Simulation summary

Within r2SCAN+U, MnHfSb2O8 (Cmmm) is found to have a Mn-projected mean phonon frequency of 201 cm-1, a Hf-projected mean phonon frequency of 158 cm-1, a Sb-projected mean phonon frequency of 236 cm-1 and an O-projected mean phonon frequency of 455 cm-1.

Within r2SCAN+U, monoclinic Sr8Fe2Ru2O13 (No. 12) is found to have a Sr-projected mean phonon frequency of 141 cm-1, a Fe-projected mean phonon frequency of 268 cm-1, a Ru-projected mean phonon frequency of 203 cm-1 and an O-projected mean phonon frequency of 368 cm-1.

trigonal magnesium ditantalate (No. 150) was studied in DFT-r2SCAN, where its Mg-projected mean phonon frequency equals 346 cm-1, its Ta-projected mean phonon frequency equals 178 cm-1 and its O-projected mean phonon frequency equals 471 cm-1.

Within DFT-r2SCAN, ZnAlAsS (R3m) is found to have a Zn-projected mean phonon frequency of 138 cm-1, an Al-projected mean phonon frequency of 322 cm-1, an As-projected mean phonon frequency of 185 cm-1 and a S-projected mean phonon frequency of 257 cm-1.

Within r2SCAN+U, monoclinic Mg2V3O8 (No. 12) is found to have a Mg-projected mean phonon frequency of 273 cm-1, a V-projected mean phonon frequency of 309 cm-1 and an O-projected mean phonon frequency of 459 cm-1.

Within DFT-r2SCAN, Ba3Zr2O7 (I4/mmm) is found to have a Ba-projected mean phonon frequency of 99 cm-1, a Zr-projected mean phonon frequency of 232 cm-1 and an O-projected mean phonon frequency of 344 cm-1.

L12 titanium trialuminide (No. 221) was studied in DFT-r2SCAN, where its Ti-projected mean phonon frequency equals 222 cm-1 and its Al-projected mean phonon frequency equals 273 cm-1.

GdMoO4Cl (C2/m) was studied in DFT-r2SCAN, where its Gd-projected mean phonon frequency equals 124 cm-1, its Mo-projected mean phonon frequency equals 303 cm-1, its O-projected mean phonon frequency equals 425 cm-1 and its Cl-projected mean phonon frequency equals 160 cm-1.

AgHf2TeO8 (Cmmm) was studied in DFT-r2SCAN, where its Ag-projected mean phonon frequency equals 155 cm-1, its Hf-projected mean phonon frequency equals 151 cm-1, its Te-projected mean phonon frequency equals 262 cm-1 and its O-projected mean phonon frequency equals 446 cm-1.

cubic HfRuIrGa (No. 216) was studied in DFT-r2SCAN, where its arithmetic mean of the phonon frequencies equals 160 cm-1, its equivalent Debye temperature for the first phonon frequency moment equals 308 K, its largest gap in the phonon spectrum equals 0 cm-1, its ZPE equals 29.8 meV atom⁻¹ and its cV(298 K) equals 0.175 kJ/(kg K).

Within DFT-r2SCAN, Heusler Co2TiSn is found to have a Co-projected mean phonon frequency of 191 cm-1, a Ti-projected mean phonon frequency of 235 cm-1 and a Sn-projected mean phonon frequency of 162 cm-1.

Within DFT-r2SCAN, orthorhombic K2PdS2 (No. 71) is found to have a K-projected mean phonon frequency of 117 cm-1, a Pd-projected mean phonon frequency of 149 cm-1 and a S-projected mean phonon frequency of 226 cm-1.

Within r2SCAN+rVV10, monoclinic RbHf2Br9 (No. 13) is found to have a Rb-projected mean phonon frequency of 45 cm-1, a Hf-projected mean phonon frequency of 121 cm-1 and a Br-projected mean phonon frequency of 111 cm-1.

orthorhombic AgZn2F5 (No. 63) was studied in DFT-r2SCAN, where its Ag-projected mean phonon frequency equals 81 cm-1, its Zn-projected mean phonon frequency equals 188 cm-1 and its F-projected mean phonon frequency equals 270 cm-1.

Within r2SCAN+rVV10, triclinic NiIn2Se4 (No. 1) is found to have a Ni-projected mean phonon frequency of 169 cm-1, an In-projected mean phonon frequency of 123 cm-1 and a Se-projected mean phonon frequency of 145 cm-1.

SrMn3(P2O7)2 (P21/c) was studied in r2SCAN+U, where its Sr-projected mean phonon frequency equals 118 cm-1, its Mn-projected mean phonon frequency equals 186 cm-1, its P-projected mean phonon frequency equals 641 cm-1 and its O-projected mean phonon frequency equals 511 cm-1.

rhombohedral VSiF6 (No. 148) was studied in r2SCAN+U, where its V-projected mean phonon frequency equals 258 cm-1, its Si-projected mean phonon frequency equals 568 cm-1 and its F-projected mean phonon frequency equals 370 cm-1.

Within DFT-r2SCAN, trigonal Ti6CO2 (No. 162) is found to have a Ti-projected mean phonon frequency of 237 cm-1, a C-projected mean phonon frequency of 567 cm-1 and an O-projected mean phonon frequency of 432 cm-1.

Within r2SCAN+rVV10, triclinic BaAg2SnSe3S (No. 1) is found to have an Ag-projected mean phonon frequency of 74 cm-1, a Ba-projected mean phonon frequency of 76 cm-1, a Sn-projected mean phonon frequency of 146 cm-1, a Se-projected mean phonon frequency of 134 cm-1 and a S-projected mean phonon frequency of 216 cm-1.

Within r2SCAN+U, LiNbO3-type manganese metastannate is found to have a Mn-projected mean phonon frequency of 195 cm-1, a Sn-projected mean phonon frequency of 210 cm-1 and an O-projected mean phonon frequency of 428 cm-1.

hexagonal SrInAsO (No. 186) was studied in DFT-r2SCAN, where its Sr-projected mean phonon frequency equals 117 cm-1, its In-projected mean phonon frequency equals 137 cm-1, its As-projected mean phonon frequency equals 160 cm-1 and its O-projected mean phonon frequency equals 341 cm-1.

Within r2SCAN+rVV10, orthorhombic Cs2LiVS4 (No. 70) is found to have a Cs-projected mean phonon frequency of 55 cm-1, a Li-projected mean phonon frequency of 360 cm-1, a V-projected mean phonon frequency of 319 cm-1 and a S-projected mean phonon frequency of 216 cm-1.

cubic Rh3VS4 (No. 215) was studied in DFT-r2SCAN, where its arithmetic mean of the phonon frequencies equals 238 cm-1, its equivalent Debye temperature for the first phonon frequency moment equals 457 K, its largest gap in the phonon spectrum equals 55 cm-1, its ZPE equals 44.3 meV atom⁻¹ and its cV(298 K) equals 0.358 kJ/(kg K).

Within r2SCAN+rVV10, monoclinic ordered SrSe0.2S0.8 (No. 12) is found to have a Sr-projected mean phonon frequency of 122 cm-1, a Se-projected mean phonon frequency of 131 cm-1 and a S-projected mean phonon frequency of 200 cm-1.

orthorhombic BaBi2O6 (No. 70) was studied in DFT-r2SCAN, where its Ba-projected mean phonon frequency equals 89 cm-1, its Bi-projected mean phonon frequency equals 150 cm-1 and its O-projected mean phonon frequency equals 389 cm-1.

tetragonal YScOSe2 (No. 129) was studied in DFT-r2SCAN, where its arithmetic mean of the phonon frequencies equals 213 cm-1, its equivalent Debye temperature for the first phonon frequency moment equals 409 K, its largest gap in the phonon spectrum equals 17 cm-1, its ZPE equals 39.6 meV atom⁻¹ and its cV(298 K) equals 0.363 kJ/(kg K).

monoclinic Al(OH)2Cl·2H2O (No. 15) was studied in r2SCAN+rVV10, where its Al-projected mean phonon frequency equals 431 cm-1, its O-projected mean phonon frequency equals 471 cm-1, its H-projected mean phonon frequency equals 1647 cm-1 and its Cl-projected mean phonon frequency equals 125 cm-1.

monoclinic Ti6C5 (No. 12) was studied in DFT-r2SCAN, where its Ti-projected mean phonon frequency equals 302 cm-1 and its C-projected mean phonon frequency equals 587 cm-1.

hexagonal Zr5Sn3B (No. 193) was studied in DFT-r2SCAN, where its Zr-projected mean phonon frequency equals 163 cm-1, its Sn-projected mean phonon frequency equals 134 cm-1 and its B-projected mean phonon frequency equals 466 cm-1.

Within r2SCAN+U, FeScIrO6 (P-31c) is found to have an arithmetic mean of the phonon frequencies of 372 cm-1, an equivalent Debye temperature for the first phonon frequency moment of 713 K, a largest gap in the phonon spectrum of 38 cm-1, a ZPE of 69.1 meV atom⁻¹ and a cV(298 K) of 0.434 kJ/(kg K).

Within r2SCAN+rVV10, rhombohedral ZrSnO3 (No. 148) is found to have a Zr-projected mean phonon frequency of 221 cm-1, a Sn-projected mean phonon frequency of 132 cm-1 and an O-projected mean phonon frequency of 404 cm-1.

Within r2SCAN+rVV10, rhombohedral TlNdSe2 (No. 166) is found to have a Tl-projected mean phonon frequency of 43 cm-1, a Nd-projected mean phonon frequency of 106 cm-1 and a Se-projected mean phonon frequency of 123 cm-1.